Calculated properties

At the PBEsol level, Ni3CoYB (C222, no. 21) shows an average distance between Co and its 2 nearest neighbours of 2.003 angstrom.